## GeSiC3 (Cm), B incorporated on the C sublattice (site 6 of 6), 1 of 18 replaced
DFT-r2SCAN results
substitutional energy: -2.50 eV

## YPdAs (P4/nmm), P incorporated on the As sublattice, 1 of 8 replaced
MACE-MPA-0 (machine-learned potential) results
substitutional energy: -0.08 eV

## Y3SnC (Pm-3m), In substituting for Sn, 1 in 8
MACE-MPA-0 (machine-learned potential) results
substitutional energy: 0.49 eV

## Mg2Zn5S7 (R3m), Ag incorporated on the Mg sublattice (site 2 of 2), 1 of 6 replaced
DFT-HSE06 results
remark: doubtful: it includes the strain energy of another functional's geometry
substitutional energy: 4.32 eV

## Ba3Ga5 (P63/mmc), La substituting for Ba (18-fold site), 1 in 12
rMS-RPBEl results
remark: doubtful: it includes the strain energy of another functional's geometry
substitutional energy: 0.49 eV

## MnRhCoSi (F-43m), Ni incorporated on the Co sublattice, 1 of 8 replaced
MACE-MPA-0 (machine-learned potential) results
substitutional energy: 0.09 eV

## Ti4Mo2Si5 (C2/c), Sb incorporated on the Si sublattice (next to 4 Mo, 3 Si and 3 Ti), 1 of 20 replaced
DFT-HSE06 results
remark: doubtful: it includes the strain energy of another functional's geometry
substitutional energy: 1.87 eV

## LaCuSe2 (P21/c), P incorporated on the Se sublattice (3-fold site), 1 of 16 replaced
DFT-r2SCAN results
substitutional energy: 1.63 eV

## Ba2CuO3 (Immm), Zr incorporated on the Ba sublattice, 1 of 10 replaced
AM05 results
remark: doubtful: it includes the strain energy of another functional's geometry
substitutional energy: -1.73 eV

## Ca5Ge3H (Fmmm), Bi incorporated on the Ge sublattice (9-fold site), 1 of 12 replaced
DFT-HSE06 results
substitutional energy: -0.68 eV

## InGa3Al2As6 (P1), Sn incorporated on the In sublattice, 1 of 4 replaced
DFT-PBEsol results
remark: doubtful
substitutional energy: 0.68 eV

## LaPtSn2 (P21/m), Al incorporated on the Sn sublattice (site 1 of 3), 1 of 16 replaced
N12 results
remark: doubtful: it includes the strain energy of another functional's geometry
substitutional energy: -0.08 eV

## AuSb (R-3m), Sn incorporated on the Sb sublattice, 1 of 14 replaced
vdW-DF results
remark: doubtful: it includes the strain energy of another functional's geometry
substitutional energy: -0.35 eV

## Ca2MnSbO6 (P21/m), Pt substituting for Mn, 1 in 4
optB88-vdW results
remark: not the ground state; doubtful: it includes the strain energy of another functional's geometry
substitutional energy: 3.98 eV

## B1 ZnO, Pt incorporated on the Zn sublattice, 1 of 27 replaced
r²SCAN+SOC results
substitutional energy: 4.25 eV

## TaNb2WS8 (R3m), Se incorporated on the S sublattice (site 5 of 8), 1 of 24 replaced
rVV10 results
substitutional energy: 0.66 eV

## In3Ga3S2Te4 (Cm), P incorporated on the S sublattice (site 1 of 2), 1 of 6 replaced
r²SCAN+D3(BJ) results
remark: doubtful
substitutional energy: 1.92 eV

## ScOsGe (P-62m), As incorporated on the Ge sublattice (next to 6 Os and 3 Sc), 1 of 9 replaced
MACE-MPA-0 (machine-learned potential) results
substitutional energy: 0.01 eV

## SrAuP (P63/mmc), Cd incorporated on the Au sublattice, 1 of 8 replaced
mBEEF results
remark: doubtful: it includes the strain energy of another functional's geometry
substitutional energy: 1.48 eV

## Sc8Si3Te4Se (R-3m), W substituting for Sc (next to 3 Si and 3 Te), 1 in 16
rev-vdW-DF2 results
remark: doubtful: it includes the strain energy of another functional's geometry
substitutional energy: 3.51 eV

## Nb3TiC2Ge2 (P3m1), Zr incorporated on the Ti sublattice, 1 of 4 replaced
DFT-HSE06 results
substitutional energy: 0.05 eV

## Ti4MoC5 (R-3m), B incorporated on the C sublattice (site 1 of 3), 1 of 20 replaced
DFT-r2SCAN results
substitutional energy: 1.30 eV

## CaV3Sb4 (Fmmm), W incorporated on the vanadium sublattice (site 1 of 2), 1 of 12 replaced
DFT-r2SCAN results
substitutional energy: 1.30 eV

## AgCuTl2Cl6 (I4/mmm), Ge incorporated on the Tl sublattice, 1 of 8 replaced
DFT-r2SCAN results
remark: doubtful: the cell's symmetry or starting geometry may have kept it from a lower structure
substitutional energy: 1.83 eV

## In4Ga2P3As3 (Pm), Si incorporated on the Ga sublattice (next to 1 As and 3 P), 1 of 4 replaced
PET-OMat-S (machine-learned potential) results
substitutional energy: 1.02 eV

## monoclinic InVO4 (C2/m), Ga incorporated on the In sublattice (site 2 of 2), 1 of 4 replaced
r²SCAN+D3(BJ) results
substitutional energy: -0.02 eV

## V3Pd5 (Cmmm), Ti incorporated on the vanadium sublattice (next to 8 Pd and 4 V), 1 of 12 replaced
DFT-r2SCAN results
substitutional energy: -0.52 eV

## Ni3Zn4 (P63/m), In incorporated on the Zn sublattice (next to 9 Ni and 3 Zn), 1 of 16 replaced
PET-OMat-S (machine-learned potential) results
substitutional energy: 0.41 eV

## BaAuSn (P63/mmc), Pb substituting for Sn, 1 in 8
MACE-MPA-0 (machine-learned potential) results
substitutional energy: 0.37 eV

## Hf2Nb2WC5 (R3m), N incorporated on the C sublattice (next to 3 Hf and 3 W), 1 of 20 replaced
DFT-PBEsol results
substitutional energy: -1.32 eV

## Ta2NbCN2 (P3m1), P incorporated on the N sublattice (next to 6 Ta), 1 of 8 replaced
DFT-PBEsol results
substitutional energy: 2.83 eV

## anatase TiO2 (I41/amd), Rh incorporated on the Ti sublattice, 1 of 10 replaced
DFT-r2SCAN results
substitutional energy: 8.73 eV